Simulation summary

rutile GeO$_{2}$ (P42/mnm) containing 2.2×10²¹ cm⁻³ substitutional Si on Ge sites (6.25% site fraction), periodically doped with neutral impurities, r2SCAN cell parameters from before doping, excluding SOC
functional: TASK on r2SCAN geometries
remark: not checked against measurements
free-carrier-to-dopant ratio n$_{free}$/N$_{dop}$ (carriers in host bands): 0.00